Simulation summary

antipolar orthorhombic ZrO2 (Pbca) with 3.12% N substitution on the anion sublattice and 1.56% compensating vacancies on the O sublattice, clamped to the polar phase's (001) plane at +2% biaxial strain, in its own lowest orientation, Zr32O61N2 cell; r2SCAN (remark: not checked against measurements); energy referenced to the polar Pca21 film -15.7 meV per formula unit
antipolar orthorhombic (Pbca) ZrO2 with Lu on 6.25% of the cation sites and compensating vacancies on 1.56% of the O sites, clamped to the polar phase's (111) plane at +2% biaxial strain, in its own lowest orientation, one quasi-random Zr30Lu2O63 cell; LDA (remark: not checked against measurements); energy referenced to the polar Pca21 film -4.4 meV per formula unit
antipolar o-Hf0.5Zr0.5O2 (Pbca) with 3.12% Sr cation substitution compensated by 1.56% vacancies on the O sublattice, clamped to the polar phase's (001) plane at -2% biaxial strain, in its own lowest orientation, one quasi-random Zr16Hf15SrO63 cell; r2SCAN (remark: not checked against measurements); energy referenced to the polar Pca21 film -42.9 meV per formula unit
antipolar o-ZrO2 (Pbca) with 6.25% La cation substitution compensated by 1.56% vacancies on the O sublattice, clamped to the polar phase's (001) plane at -1% biaxial strain, in its own lowest orientation, one quasi-random Zr30La2O63 cell; r²SCAN+rVV10 (remark: not checked against measurements); energy referenced to the polar Pca21 film -11.4 meV per formula unit